First-principles data

Formula, Space group, System, Method, Remark, Quadrupole coupling eQVzz/h of ⁵⁹Co [MHz]
monoclinic HfO2, P21/c, "Co on Hf's site, charge -2, spin 3/2, about C1 symmetry, nucleus: Co with 6 O at 2.06 to 2.29 Å, part of the defect and with the most spin", r²SCAN on HSE06 geometries, not checked against measurements, 60.7